With r2SCAN+U, we obtain for Fr3UBr6 (P21/c) a U magnetic moment of 2.79 μ_B.

Calculations on Au₂SiS₃ (Cmc2₁, #36) with r2SCAN+rVV10 yield a single-crystal elastic constant C44 of 43.8 GPa, a single-crystal elastic constant C55 of 13.7 GPa and a single-crystal elastic constant C66 of 4.8 GPa.